{"compound": "Ga1 Ir2 Ta1", "space_group": "P4/mmm, #123", "system": "neutral hydrogen interstitial, supercell of 32 atoms", "method": "TM", "density of states N(E) averaged over approximately E_F ± 0.4 eV [states/eV per atom]": 0.365}
{"compound": "Ag3 Se4 Sn1", "space_group": "I-42m, #121", "method": "r²SCAN+SOC", "density of states N(E) averaged over approximately E_F ± 0.4 eV [states/eV per atom]": 0.535}